free-standing (101) slab of polar orthorhombic (Pca21) Hf0.5Zr0.5O2 with 8 cation layers, c-axis polarization, alternating hafnium and zirconium planes, HCl uptake of 3 per 37 Å² per side by r2SCAN+rVV10 (remark: the same calculation in HSE06 missed its lab check; it may have no barrier to the lower form; sensitive to the arrangement of H; only metastable; the k-mesh can miss a band edge) → bulk-referenced ionization potential of the positively polarized surface 8.52 eV, bulk-referenced IP on the negative side of the polarization 9.01 eV
a single Al adatom at an A step (with a square microfacet) of Rh(111) by RPBE (remark: the same calculation in r2SCAN+rVV10 missed its lab check on barriers) → hop barrier on the terrace at the top of the step 0.183 eV, hopping activation energy along the base of the step 0.576 eV, interlayer hopping barrier Ea, upper step edge → lower terrace 0.419 eV, EES (hopping), descent saddle relative to terrace saddle 0.355 eV, step-edge exchange barrier for downward transport, referenced to the adatom at the upper edge 0.343 eV, ES barrier for descent by exchange, E_saddle(step) − E_saddle(terrace) 0.279 eV
a-InGaZnO (In:Ga:Zn = 1:2:1), Ga atom (bonded to 4 O; 3.15 Å from the defect) at interstitial H (charge -1; as H on metal; nearest metals Zn at 1.6 Å, Ga at 1.9 Å, Ga at 3.0 Å, Ga at 3.1 Å and Ga at 3.2 Å) by DFT (r2SCAN) (remark: such values missed their lab check; a learned potential made the glass; usually not the lowest form at this charge) → nuclear quadrupole coupling constant C_Q of ⁷¹Ga 22.8 MHz, electric-field-gradient (EFG) asymmetry η 0.56
orthorhombic NiGe (nickel germanide) (Pnma, No. 62), cleavage along the (001) plane, MnP type, b < a < c, cleaved between planes spaced 1.00 Å apart, Ge-terminated on both sides, reconstructed 5.31 × 6.91 Å surface cell by PBEsol on rescaled r2SCAN geometries (remark: not checked against measurements) → relaxed cleavage energy (sum over both faces, most stable structure found in r2SCAN) 3.20 J m⁻²
dissociation of adsorbed N2 into 2 adsorbed N atoms on Al/Ru-terminated RuAl(110) by r2SCAN+rVV10//rev-vdW-DF2 (remark: the same calculation in rev-vdW-DF2 missed its lab check; the slab's lower magnetic state isn't used) → forward activation barrier from the adsorbed reactant 1.85 eV, transition-state level on the energy profile, with the gas-phase reactant as zero 0.86 eV
antipolar orthorhombic (Pbca) HfO2 with Sc on 3.12% of the cation sites and V on 3.12% of the cation sites, stress-free, one quasi-random Hf30ScVO64 cell by DFT (PBEsol) (remark: not checked against measurements) → energy relative to the polar orthorhombic Pca2_1 phase -12.3 meV per formula unit
hydroxyl-covered monoclinic ZrO2(-111) with a bridging OH density of 4.5 × 10¹⁴ cm⁻², O atom (bonded to C and Si, and to Zr of the surface; one of 3 alike) of intact adsorbed Si(OEt)4, at a coverage of 0.75/nm² by r2SCAN ΔSCF on r2SCAN+rVV10 geometries (remark: its lab check passed, but had no case like this; a bond of the surface opens) → binding energy Eb of the oxygen 1s level with respect to the vacuum level of the surface without adsorbates (calibrated to one measured line) 537.14 eV, O 1s binding energy shift relative to the substrate peak 2.48 eV, initial-state component of the O 1s binding energy shift with respect to the substrate line 1.46 eV, O 1s XPS shift due to final-state effects, measured from the substrate's own peak 1.02 eV
ferroelectric orthorhombic hafnium oxide, Ti substitutional on Hf (TiHf), charge -1, spin 1/2, about C1 symmetry, nucleus: Ti with 7 O at 2.03 to 2.39 Å, part of the defect and with the most spin by r2SCAN on HSE06 geometries (remark: transition-metal guests' couplings missed their lab check; much of the isotropic part may be the PAW potential's error; the electron may be partly the host's own; the orbital term is left out, and may be large; in a test radical the isotropic part was over 25% off the all-electron value) → isotropic HFCC of titanium-47 25.6 MHz
scission of the Si-N bond of SiF3-N(SiH3)2 (a Si3N4 model cluster) by NH2O⁻ in aqueous solution, extra explicit waters: 3, etchant: 1 M, mechanism: associative by r2SCAN-D4/SMD//B3LYP-D4 (remark: this method missed its lab check; the change with temperature is unreliable; ωB97M-V's Si-N barriers are far below those from measured etch rates) → log10 of the Eyring rate constant per bond (s⁻¹) at 80 °C and 1 M etchant 6.8
Ru(acac)2(CO)2 adsorbed on Ru(0001) precovered with 5.0 O per nm², 1.59 nm² cell, acac: acetylacetonate by rev-vdW-DF2 → largest C-O bond length inside the adsorbate 1.35 Å, d(C–H) in the adsorbate 1.16 Å, largest Ru-C bond length inside the adsorbate 2.09 Å
a-InGaZnO (In:Ga:Zn = 5:1:3), O atom (bonded to 3 In and 1 Zn; 3.00 Å from the defect) at two interstitial H from a split H2 (charge 0; as one H on metal and a hydroxyl; the metals nearest to either H are Zn at 1.7 Å, Zn at 2.0 Å, In at 2.5 Å, In at 2.6 Å and In at 2.6 Å) by DFT (r2SCAN) (remark: not checked against measurements; a learned potential made the glass; with the core hole its sign may differ) → O 1s BE shift (initial state only) vs. mean O BE of the defect-free film -0.04 eV, initial-state chemical shift of the O 1s XPS binding energy from the same atom's defect-free value -0.08 eV
XeF2 adsorbed on bare β-Ga2O3(010), coverage 0.73 per nm², intact by r2SCAN+rVV10 (remark: the surface is metastable, as it has a lower form; at best metastable, as a reacted form is lower in r2SCAN+rVV10) → surface deformation energy 0.22 eV, deformation energy of the adsorbate 0.17 eV, ΔE_int of the deformed adsorbate and slab -1.57 eV, nonlocal dispersion contribution to the adsorption energy -0.21 eV, change in zero-point energy upon adsorption 0.02 eV, maximum adsorbate vibrational wavenumber (harmonic approximation) 556 cm-1
the reaction Co(CH2CHCH2)(CO)3* + H* → Co(CO)3* + CH3CHCH2* on Co/Si-terminated CoSi2(110) by RPBE//rev-vdW-DF2 (remark: this method puts whole depositions too far uphill; an adsorbed state has a lower form, perhaps behind a barrier) → energy of reaction with all species adsorbed separately -2.69 eV
the aqueous cleavage of the Si-H bond of SiH(NH2)2-H (a cluster model of hydrogen-rich nitride or polysilazane) by HF2⁻, 3 further explicit waters, etchant at 1 mol/L, associative path by ωB97M-V/SMD//B3LYP-D4 (remark: this method missed its lab check; probably overstates the barrier, as another protonated group would leave first) → gas-phase electronic contribution to ΔG‡ at 25 °C 111.3 kJ/mol, continuum solvation contribution to the Gibbs energy of activation at 25 °C -17.4 kJ/mol, contribution of the zero-point energy change to the free energy of activation at 25 °C -12.0 kJ/mol, ΔH_therm contribution to ΔG‡(25 °C) -2.7 kJ/mol, entropy correction (-TΔS) to the Gibbs activation energy at 25 °C 9.1 kJ/mol
wurtzite GaN co-doped with Li (16.7% of cation sites) and Ta (16.7% of cation sites), zero stress, one Ga32Li8Ta8N48 special quasirandom structure (SQS) by DFT (r2SCAN) (remark: not checked against measurements) → static relative permittivity εr normal to c at constant strain 12.22, c-axis static dielectric constant, strain-clamped 16.65
CH adsorbed on (112)-oriented, Si-terminated tetragonal WSi2 after prior adsorption of 4.8 Cl atoms/nm², in-plane cell area 1.24 nm² by RPBE//rev-vdW-DF2 (remark: the same calculation in rev-vdW-DF2 missed its lab check on clean surfaces; the surface itself rearranges) → adsorption energy relative to that on the clean surface (positive = destabilized) 0.21 eV